When CeCuF8Rb2 [P-1] is calculated with r2SCAN, the N_v at 300 K is 8.3e+20 cm^-3, the valence-band separation E_v1 − E_v2 within the VBM spin channel is 0.07 eV and the energy distance to the opposite-spin VBM is 0.03 eV.
We ran r2SCAN on Ba2F8Tc [C2/m] and found that its N_v at 300 K is 1.6e+21 cm^-3, its valence-band separation E_v1 − E_v2 within the VBM spin channel is 0.00 eV and its energy distance to the opposite-spin VBM is 1.63 eV.
We ran r2SCAN+U on BaFeNa2O8V2 [C2/m] and found that its N_v at 300 K is 8.1e+19 cm^-3, its valence-band separation E_v1 − E_v2 within the VBM spin channel is 2.30 eV and its energy distance to the opposite-spin VBM is 1.70 eV.
When Sr3Ce2PuN6 [C2/m] is calculated with r2SCAN, the N_v at 300 K is 3e+19 cm^-3, the valence-band separation E_v1 − E_v2 within the VBM spin channel is 0.03 eV and the energy distance to the opposite-spin VBM is 0.69 eV.
When Na2PuScSe4 [P2/m] is calculated with r2SCAN+rVV10, the N_v at 300 K is 1.4e+19 cm^-3, the valence-band separation E_v1 − E_v2 within the VBM spin channel is 0.34 eV and the energy distance to the opposite-spin VBM is 1.27 eV.
We ran r2SCAN+U on MnO24P6V3 [P1] and found that its N_v at 300 K is 8.8e+20 cm^-3, its valence-band separation E_v1 − E_v2 within the VBM spin channel is 0.95 eV and its energy distance to the opposite-spin VBM is 0.97 eV.
When CaCrKO4 [P2_1/m] is calculated with r2SCAN+U, the N_v at 300 K is 5.8e+20 cm^-3, the valence-band separation E_v1 − E_v2 within the VBM spin channel is 0.07 eV and the energy distance to the opposite-spin VBM is 2.30 eV.
We ran r2SCAN+U+rVV10 on Br6K2RbTi [P1] and found that its N_v at 300 K is 6.1e+20 cm^-3, its valence-band separation E_v1 − E_v2 within the VBM spin channel is 1.04 eV and its energy distance to the opposite-spin VBM is 1.11 eV.